With HSE06, we obtain for Ta2Pt2InGa [P-4m2] (temperature: 300) a maximum directional lattice thermal conductivity κ<sub>lat</sub> at T = 300 K (BTE with HSE06 force constants) of 18.66 W m⁻¹ K⁻¹, a κ<sub>L</sub>,avg (300 K, isotopically pure, BTE, HSE06) of 18.25 W m⁻¹ K⁻¹, a 4-phonon scattering normalised by total scattering for heat-transporting modes at 300 K (phonon Boltzmann equation, HSE06 hybrid DFT) of 4.4 %, a phonon mean free path at 50% cumulative lattice thermal conductivity at 300 K (BTE, HSE06) of 69.2 nm, an a-axis lattice thermal conductivity at 300 K (BTE, HSE06) of 18.66 W m⁻¹ K⁻¹ and a bb component of the lattice thermal conductivity tensor at 300 K (BTE with HSE06 force constants) of 18.66 W m⁻¹ K⁻¹.

Calculations on Al3VO7 [R3m] (temperature: 300) with HSE06 yield a maximum directional lattice thermal conductivity κ<sub>lat</sub> at T = 300 K (BTE with HSE06 force constants) of 9.62 W m⁻¹ K⁻¹, a κ<sub>L</sub>,avg (300 K, isotopically pure, BTE, HSE06) of 9.55 W m⁻¹ K⁻¹, a 4-phonon scattering normalised by total scattering for heat-transporting modes at 300 K (phonon Boltzmann equation, HSE06 hybrid DFT) of 17.5 %, a phonon mean free path at 50% cumulative lattice thermal conductivity at 300 K (BTE, HSE06) of 34.7 nm, an a-axis lattice thermal conductivity at 300 K (BTE, HSE06) of 9.51 W m⁻¹ K⁻¹ and a bb component of the lattice thermal conductivity tensor at 300 K (BTE with HSE06 force constants) of 9.51 W m⁻¹ K⁻¹.